Simulation summary

1. a single Co adatom on Ag(111): r2SCAN+rVV10 nearest-neighbour distance to Ag at the saddle point for the most facile hop 2.50 Å, saddle-point height over the outermost atom of the clean surface, lowest-energy hopping path 1.85 Å, Bader charge at the transition state for the most favourable hop 0.21 e, magnitude of the adatom's Hirshfeld spin moment at the transition state of the lowest-barrier hop 2.16 μB
2. sinoite (disilicon dinitride oxide), manganese substitutional on silicon, in its lowest form at each charge: HSE (remark: the supercell may bias an open shell's anisotropy; not checked against measurements) (0/-1) charge transition level above the VBM at -1.5% hydrostatic volume change 2.191 eV, (0/-1) charge transition level above the VBM at +1.5% hydrostatic volume change 2.027 eV, (0/-1) charge transition level above the VBM at -2% biaxial strain in the (001) plane 2.357 eV, (0/-1) charge transition level above the VBM at +2% biaxial strain in the (001) plane 1.966 eV, ε(0/-1) − E_VBM under [100] uniaxial stress at -1% strain 2.133 eV, ε(0/-1) − E_VBM under [100] uniaxial stress at +1% strain 2.083 eV
3. silylation channel of the gas-phase Si(OCH3)4 + SiH4 reaction leading to CH3OSi(OCH3)(SiH3)OCH3 + CH3OH: CCSD(T)//ωB97X-D3(BJ) (remark: not checked against measurements) enthalpy of reaction at 298 K 138.4 kJ mol⁻¹
4. bare Cu(111) versus methylated amorphous SiO2 (a model of SiOCH), with 2.8 Si-CH3 and 1.4 OH per nm², initial uptake of pentakis(dimethylamido)tantalum after the inhibitor (dimethylamino)trimethylsilane (100 Pa; a layer with a one-molecule gap in each cell wherever it stays, which leaves SiOCH with none), precursor at 10 Pa: transition-state theory on optB88-vdW//r2SCAN+rVV10 (no better than guessing on published processes) (remark: r2SCAN+rVV10 missed its lab check on sticking probabilities; first steps on ideal surfaces, not a film's selectivity; one patch of a glass that a learned potential made; the slab may have a lower form; this approach missed its lab check on selectivity; uptake on Cu(111) may be too high) log10 of the uptake selectivity for Cu(111) over SiOCH (ratio of rates) at 150 °C 0.0, log10 of the uptake selectivity for Cu(111) over SiOCH (ratio of rates) at 250 °C -0.1, log10 of the uptake selectivity for Cu(111) over SiOCH (ratio of rates) at 350 °C -0.5
5. Cu2O(100) with 5.6 bridging OH per nm² (a model of copper's native oxide), reaction O-H* + Zr(NMe2)4 → O-Zr(NMe2)3* + HNMe2 (Zr(NMe2)4 = tetrakis(dimethylamido)zirconium), 1.43 nm² cell, gas at 10 Pa: transition-state theory on rev-vdW-DF2//r2SCAN+rVV10 (remark: this method missed its lab check on sticking probabilities; a higher saddle may lie on the way; an upper limit; no saddle was found) log10 of the fraction of impinging molecules that react at 250 °C 0.0
6. diamond-cubic Ge [Fd-3m], Cl migration by the interstitial mechanism, path: the lowest for long-range travel, charge +1: HSE (remark: a rival form or path lies close; the same calculation in r2SCAN missed its lab check) lowest principal value of the elastic dipole difference, saddle point minus orientation-averaged ground state (positive = expansive) -2.3 eV, ΔP_2 (ΔP_1 ≤ ΔP_2 ≤ ΔP_3), principal values of the saddle-point elastic dipole minus the orientation-averaged ground-state dipole, positive = expansive -2.3 eV, max. principal value of the migration dipole tensor, transition state minus orientational average of the ground state (> 0 for expansion) 9.1 eV
7. non-crystalline In–Ga–Zn oxide with [In]:[Ga]:[Zn] = 2:1:3, O atom (bonded to 2 In and 2 Zn; 3.07 Å from the defect) at interstitial H (charge +1; as a hydroxyl; nearest metals Zn at 2.3 Å, Zn at 2.3 Å, Zn at 2.7 Å, Zn at 2.7 Å and Ga at 2.8 Å): LAK on r2SCAN geometries (remark: such values missed their lab check; a learned potential made the glass) C_Q(¹⁷O) 3.04 MHz
8. the transition state of the gas-phase ligand exchange Pt(acac)2 + Al(CH3)3 → Pt(acac)(CH3) + Al(acac)(CH3)2, singlet path; acac: acetylacetonate: ωB97X-D3(BJ) imaginary frequency magnitude 167 cm⁻¹, internuclear distance R(Pt–Al) of the additional bond between the two reactant fragments 2.56 Å, MBO of the extra Pt–Al bond between the two reactants 0.52, internuclear distance R(C–Al) of the additional bond between the two reactant fragments 2.31 Å, MBO of the extra C–Al bond between the two reactants 0.41, Σq_Hirshfeld (atoms of reactant 1) 0.16 e
9. a-GaZnO (Ga:Zn = 2:1), Zn atom (bonded to 4 O at 1.88 to 1.99 Å), defect-free, quenched sample 1: r2SCAN with semicore states (remark: such values missed their lab check; a learned potential made the glass) ⁶⁷Zn NMR quadrupolar coupling parameter C_Q 14.1 MHz
10. copper (111) surface, bare before adsorption, with 6.1 × 10¹⁴ N atoms/cm² adsorbed, 0.66 nm² cell: r2SCAN+rVV10 (remark: a rebuilt layer, which a real surface needn't reach) total number of ruptured back bonds in the cell 14
11. the gas-phase dissociation GaMe3(SMe2)⁻ (in loosely held pieces) → GaMe3⁻ + Me2S: ωB97M-V//ωB97X-D3(BJ) (remark: not checked against measurements) energy change on dissociation at 0 K 0.83 eV
12. single gas-phase pair of neutral Na and Rh atoms, lowest electronic state found, relative to the separate atoms: scalar-relativistic LDA (remark: not checked against measurements) pair potential V(r) at r = 1.1 Å 48.49 eV, pair potential V(r) at r = 1.2 Å 29.72 eV, pair potential V(r) at r = 1.3 Å 18.03 eV, pair potential V(r) at r = 1.4 Å 10.85 eV, pair potential V(r) at r = 1.5 Å 6.489 eV, pair potential V(r) at r = 1.6 Å 3.844 eV
13. non-crystalline In–Ga–Zn oxide with [In]:[Ga]:[Zn] = 3:1:1, O atom (bonded to 4 In; 3.12 Å from the defect) at interstitial H (charge -1; as a hydroxyl; nearest metals In at 2.5 Å, Zn at 2.7 Å, In at 2.7 Å, In at 2.8 Å and Zn at 3.1 Å): r²SCAN (remark: such values missed their lab check; a learned potential made the glass; it may ionize in a larger cell; metals trap two of the electrons, and in HSE06 such forms are almost never as stable as charge +1) C_Q(¹⁷O) 3.14 MHz, η_Q 0.17
14. Cl transfer from adsorbed SiCl2 to the Si/Ti-terminated C54-TiSi2(131) surface (unit cell with a < b < c) to give SiCl* and Cl*: RPBE//rev-vdW-DF2 (remark: not checked against measurements) reaction energy E_rxn, non-interacting separate adsorbates -0.42 eV
15. OH-terminated amorphous SiO2 (4.1 OH nm⁻²), reaction O-H* + SiMe3(NEt2) → O-SiMe3* + HNEt2 (SiMe3(NEt2) = (diethylamino)trimethylsilane), 1.45 nm² cell: r2SCAN+rVV10 (remark: this method missed its lab check on barriers; one patch of a glass that a learned potential made; the reference surface relaxed to a lower form; the slab has a lower form) transition-state level, with the zero of energy at the separated reactants -0.66 eV, greatest barrier out of a local minimum on the reaction path 0.62 eV
16. reaction Ru(dmbd)(CO)3* → Ru(CH3C(CH)C(CH2)CH3)(CO)3* + H* on Ru(10-11), dmbd: 2,3-dimethylbutadiene: harmonic transition-state theory on RPBE//rev-vdW-DF2 (remark: it probably has a faster way to split) log₁₀ of the forward rate constant k_f (s⁻¹) at 200 °C 11.2, log₁₀ of the forward rate constant k_f (s⁻¹) at 300 °C 11.6, log₁₀ of the forward rate constant k_f (s⁻¹) at 400 °C 11.9, log10 of the reverse rate constant in s⁻¹ at 300 °C, per site at unit coverages 4.3, log10 of the reactive sticking coefficient at 300 °C 0.0
17. elemental silicon-I, oxygen–nitrogen defect pair (O_i–N_Si), charge 0, C1 symmetry: r²SCAN average distance between the defect O and its 2 neighbouring Si atoms in a supercell of 64 lattice sites sampled at a single k-point 1.629 Å, average distance between the defect N and its 3 neighbouring Si atoms in a supercell of 64 lattice sites sampled at a single k-point 1.824 Å, total spin moment m_spin 1 μB
18. amorphous SiO2 on rutile SnO2(101), mean line of the regular O atoms inside the amorphous SiO2 in a stack: PBEsol ΔSCF on HSE06 geometries (remark: one small model of the interface; includes this model's interface dipole) core-level O 1s binding energy (from the valence band maximum of rutile SnO2, calibrated to one measured line) 530.02 eV
19. the gas-phase dissociation GeN → Ge + N, parent molecule: germanium mononitride: B2GP-PLYP-D3(BJ)//ωB97X-D3(BJ) (remark: not checked against measurements; spin-contaminated; an atom's spin-orbit lowering may be too small) bond dissociation energy D_0 3.32 eV
20. gaseous TeBr2⁺, doublet, cation of: tellurium dibromide: ωB97X-D3(BJ) Hirshfeld charge q(Te) 0.69 e, per-atom Br Hirshfeld charge 0.16 e, Te Hirshfeld spin population 0.70, Hirshfeld N_α − N_β for each Br atom 0.15
21. a regular Al-O bond near the interface of Al2O3 on As-terminated In0.5Ga0.5As(001), 1.0 Å into the amorphous Al2O3 from interface 1, the upper As-terminated (001) face of In0.5Ga0.5As against Al2O3, total charge 0, reaction: Al-O + H2O → Al-OH + H-O: HISS (remark: one path at one site in one model; the bonds that change differ from those named; the reactants have a lower arrangement; not checked against measurements) initial-state energy, E_IS, with the lone neutral site and H2O in the gas phase as the energy zero 0.47 eV
22. HCl on F-terminated monoclinic HfO2(-111), 18.3 F per nm², coverage 0.76 per nm², intact: r2SCAN+rVV10 (remark: the surface is metastable, as it has a lower form; a bond of the surface opens) length of the shortest adsorbate-to-surface Cl-Hf bond 3.02 Å, closest H···F hydrogen-bonding contact, adsorbate Cl-H as donor 1.72 Å, largest change in chlorine-hydrogen bond length on adsorption 0.024 Å
23. oxygen vacancy near the a-HfO2/a-InGaZn4O7 interface, 0.9 Å into the amorphous InGaZn4O7 from interface 2, at a site bonded to 1 Hf + 1 In + 2 Zn, Fermi level at the VBM of amorphous InGaZn4O7, against O2 molecules: r²SCAN (remark: one site in one model; not checked against measurements) E_form(q = +1) 2.92 eV, E_form(q = 0) 3.80 eV
24. Si dangling bond (backed by two N and one O) with added Cl near the interface of Si4O5N2 on Si(001), 4.1 Å into the amorphous Si4O5N2 from interface 1: r²SCAN (remark: one site in one model; shallow levels aren't counted; a lower structure may be missing) thermodynamically stable charge state across the entire band gap of Si 0.00 e